First-principles data

PBEsol+DMFT predicts that tetragonal Ti3WZn2 (P4/mmm) has a largest lasting moment of a d shell in the paramagnet of 0.324 μB, a largest instantaneous moment of a d shell of 1.771 μB and a mass enhancement of the quasiparticles of 1.171. r2SCAN+rVV10 gives orthorhombic Sr3PbS4 (Pmmm) a calculated smallest direct gap of 2.646 eV. GGA-PBEsol predicts that cubic Ba2AlBiO6 (Fm-3m) has a formation energy of -2.31 eV/atom. MACE-MPA-0 (machine-learned potential) predicts that ScAgSSe (R-3m) has a formation energy of -1.07 eV/atom. HSE gives rhombohedral NaScAg2Cl6 (R3) (-0.75% (0001) biaxial strain) a calculated band gap of 4.34 eV. AM05 predicts that monoclinic LiO8 (C2) (-0.8% (001) biaxial strain) has a density of states within about 0.2 eV of the Fermi level of 0.281 states/eV per atom. r²SCAN predicts that rhombohedral Ga3Al2P4As (R3m) has a mean electron effective mass of 0.36 m_e. GAM predicts that tetragonal Ta2Cr (P4/nmm) has an elastic constant C33 of 274.3 GPa, an elastic constant C44 of 84.29 GPa, a Poisson's ratio (Hill average) of 0.338, a longitudinal speed of sound in a polycrystal of 4.646 km/s, a transverse speed of sound in a polycrystal of 2.298 km/s and an elastic Debye temperature of 304.0 K. HSE predicts that Ga6AlAsSb6 (Imm2) has a calculated band gap of 0.96 eV. r2SCAN+D3(BJ) gives Lu2NbPO8 (P-42m) a volume of 11.0 Å³/atom. r2SCAN+D3(BJ) gives MgSc2Se4 (R-3m) a density of 3.746 g/cm³, a mean distance to the nearest neighbour of 2.539 Å, a lattice constant a of 4.128 Å, a lattice constant c of 38.75 Å and a mean distance from the Sc site to its 4 nearest neighbours of 2.558 Å. SG4 predicts that orthorhombic PtTeSe (Pmn21) has a volume of 22.6 Å³/atom. MACE-MPA-0 (machine-learned potential) gives Cs2KRhH6 (Fm-3m) a lowest optical phonon at the zone centre (negative if imaginary) of 69.37 cm⁻¹. r²SCAN predicts that monoclinic Ti4Co7Ni (P2/m) has a lowest optical phonon at the zone centre (negative if imaginary) of -31.61 cm⁻¹. DD-RSH-CAM gives orthorhombic Mg2ZnCdPt2O8 (Imm2) (+0.5% uniaxial strain parallel to [010]) a calculated smallest direct gap of 3.997 eV. r²SCAN predicts that tetragonal MgInAlTe4 (I-4) (-1% uniaxial strain parallel to [100]) has an energy relative to the unstrained cell of 0.271 meV/atom and a uniaxial stress, positive in tension of -0.253 GPa.